Calculated properties

## Rb2AgNbS4 (space group Fddd), (010) surface, 13.5 Å film
HISS+SOC results
VBM depth below vacuum: 5.8 eV